| Compound | Symmetry | Case | Method | Remark | Result |
|---|---|---|---|---|---|
| yttrium indium aluminum nitride YIn2Al2N5 | Cm | +2% uniaxial strain along [010], other dimensions held | GGA-PBE | - | mean distance to the closest neighbouring atom 2.007 Å; minimum first-shell distance around Al 1.900 Å; longest Al–neighbour distance in the first coordination sphere 2.014 Å |
| WMoO6 | P4/mmm | - | GGA-PBE | doubtful | near-Fermi-level density of states (DOS, window half-width ≈ 0.2 eV) 0.113 states/eV per atom |
| calcium zirconium tin oxide Ca2ZrSnO6 | P4/mmm | - | WC | doubtful: it includes the strain energy of another functional's geometry | formation energy -2.65 eV/atom |
| ordered Mg0.75Zn0.25O | C2/m | - | GGA-PBEsol | - | minimum first-shell distance around O 2.095 Å; longest O–neighbour distance in the first coordination sphere 2.140 Å |
| Li5SbO5 | C2/m | - | GGA-PBEsol | - | lowest optical phonon frequency at Γ (imaginary shown as negative) 174.3 cm-1; average high-frequency dielectric constant 3.288; long-wavelength refractive index n∞ averaged over polarisation directions 1.813 |
| W5Mo intermetallic | Cmmm | -3% uniaxial strain along [100] | PET-OMat-S (machine-learned potential) | - | strain energy Es 18.04 meV atom⁻¹; uniaxial tensile stress (negative in compression) -11.95 GPa |
| Ge3C | C2/m | +1% biaxial strain in the (010) plane | r²SCAN | - | cell parameter a 7.392 Å; unit-cell parameter b 7.315 Å; unit cell dimension c 6.200 Å; density 5.585 g/cm^3; mean distance to the closest neighbouring atom 1.947 Å; minimum first-shell distance around Ge 2.040 Å |
| GeAs2S2Te2 | Cm | at 6 GPa | GGA-PBEsol | - | longest As–neighbour distance in the first coordination sphere 2.942 Å; ΔV/V0 -15.52 % |
| Ge5Si | P3m1 | -2% biaxial strain in the (0001) plane | GGA-PBEsol | - | average volume per atom 21.7 Å3/atom |
| PbCdSeTe | P3m1 | - | GGA-PBEsol | - | average electron effective mass 0.33 m0 |
| ordered Sn0.5Ge0.5O2 | I41/a | - | GGA-PBEsol | - | lowest optical phonon frequency at Γ (imaginary shown as negative) 111.8 cm-1 |
| Ru3Ir intermetallic | Imm2 | +1.6% biaxial strain in the (100) plane, other dimensions held | CHGNet 0.3.0 (machine-learned potential) | - | strain energy Es 14.35 meV atom⁻¹; direction-averaged in-plane stress σip (positive for tension) 9.625 GPa |